Calculated properties

Q: What does rev-vdW-DF2 give for Co(CH$_{3}$CH(CH$_{3}$)NCHCNCH(CH$_{3}$)CH$_{3}$) adsorbate on CoSi$_{2}$(110) with mixed Co/Si termination?
A: The longest C-N bond length in the adsorbate is 1.48 Å and the d(Co–C) in the adsorbate is 2.06 Å.

Task: estimate the HSE06 result for an arsenic-on-zinc substitution in ordered Mg$_{0.5}$Zn$_{0.5}$Se in No. 115 (atomically ordered alloy).
Answer: emission FWHM at 300 K for hole capture in charge state 0 0.55 eV

Q: What does PBEsol ΔSCF on r2SCAN+rVV10 geometries give for an F atom (bonded to Si, and to Ti of the surface; one of 2 alike) of intact adsorbed SiF4 on hydroxylated anatase TiO$_{2}$(001) surface (4.7 terminal OH/nm²) (adsorbate coverage of 0.78 per nm²) (remark: not checked against measurements; the real surface's full reconstruction is left out)?
A: The chemical shift ΔE$_{b}$ of the fluorine 1s binding energy relative to fluorine bonded to silicon in SiF$_{4}$ vapour is -2.97 eV.

Q: What does HSE06 on r2SCAN geometries give for an O atom (bonded to 4 In; 2.83 Å from the defect) at an O vacancy (charge +2; the missing O was bonded to 2 In and 2 Zn; nearest metals Zn at 2.1 Å, In at 2.3 Å, Zn at 2.5 Å, In at 3.0 Å and In at 3.6 Å) in amorphous InZnO_x (In/Zn = 1/1) (remark: such values missed their lab check; a learned potential made the glass; includes a lasting rearrangement of the glass)?
A: The ¹⁷O NMR quadrupolar coupling parameter C_Q is -1.43 MHz.

Task: estimate the r2SCAN+rVV10 result for AlN in the flat-layer P6_3/mmc-type hexagonal structure (planarity imposed), with Ca on 8.33% and Ti on 8.33% of cation sites (epitaxially strained to the (0001) plane of the wurtzite phase at +2% biaxial strain, single Al$_{40}$Ca$_{4}$Ti$_{4}$N$_{48}$ SQS) (remark: not checked against measurements).
Answer: a-axis lattice parameter 3.244 Å and lattice parameter c 4.375 Å

Q: What does r2SCAN+rVV10 give for Ti(NMe2)4 adsorbed on hydroxylated bixbyite In2O3(111), with 3.4 bridging OH per nm² (molecular adsorbate, areal density 0.56 nm⁻²) (remark: a bond of the surface opens)?
A: The substrate deformation energy E$_{def}$,sub is 1.72 eV, the adsorbate distortion energy is 2.24 eV, the interaction energy between the deformed adsorbate and the deformed surface is -5.77 eV and the E$_{ads}$,nl (nonlocal dispersion part of the adsorption energy) is -0.98 eV.

Q: What does RPBE//r2SCAN+rVV10 give for the reaction Al* + 3 F* + Zn(C2H5)2(g) → Al vacancy + AlF2(C2H5)(g) + ZnF(C2H5)(g) at a top Al atom (originally bonded to 5 F) on (11$\bar{2}$0)-oriented α-AlF$_{3}$ (surface unit cell of 1.39 nm²) (remark: r2SCAN+rVV10 missed its lab check on which materials etch)?
A: The overall reaction energy per atom removed is 2.70 eV.

Q: What does transition-state theory on r2SCAN+rVV10 give for the reaction N-H* + BCl3 → N-BCl2* + HCl (first ligand exchange) on α-cristobalite SiO2(101) with 4.9 NH2 per nm² (1.63 nm² cell) (remark: this method missed its lab check on barriers; the products lie above the transition state; the surface is metastable, as it has a lower form)?
A: The log10(k$_{f}$/s⁻¹) at 100 °C starting from the adsorbed pre-reaction complex is 5.1, the log10(k$_{f}$/s⁻¹) at 200 °C starting from the adsorbed pre-reaction complex is 6.8, the log10(k$_{f}$/s⁻¹) at 300 °C starting from the adsorbed pre-reaction complex is 7.9 and the log10(k$_{f}$/s⁻¹) at 400 °C starting from the adsorbed pre-reaction complex is 8.6.